Calculated properties

amorphous InGaZnO4 with a low mass density of 5.53 g cm⁻³, O atom (bonded to 4 In; 3.26 Å from the defect) at an O vacancy holding two H (charge +2; as one H on metal and a hydroxyl; the missing O was bonded to 2 In and 1 Zn; nearest metals In at 2.1 Å, In at 2.1 Å, Zn at 2.6 Å, Zn at 3.6 Å and Zn at 3.6 Å); HSE06 on r2SCAN geometries (remark: such values missed their lab check; a learned potential made the glass); quadrupole coupling C_Q of ¹⁷O 2.76 MHz